DFT results

monoclinic (P21/c) HfO2 with La on 12.5% of the cation sites and compensating vacancies on 3.12% of the O sites, with the dopants filling adjacent cation planes in turn, normal to the polar phase's a axis (stress-free, Hf28La4O62 cell) was studied in DFT-LDA (remark: not checked against measurements), where its shortest pseudocubic lattice parameter equals 5.129 Å, its intermediate axis length of the pseudocubic unit cell equals 5.150 Å and its longest cell edge in the pseudocubic setting equals 5.283 Å. the antipolar Pbca phase of ZrO2 with Al substituted on 12.5% of the cation sites and 3.12% of the O sites vacant for charge compensation (clamped to the polar phase's (001) plane at 0% biaxial strain, in its own lowest orientation, one quasi-random Zr28Al4O62 cell) was studied in GGA-PBEsol (remark: not checked against measurements), where its shortest pseudocubic lattice parameter equals 4.999 Å, its intermediate axis length of the pseudocubic unit cell equals 5.019 Å and its longest cell edge in the pseudocubic setting equals 5.225 Å.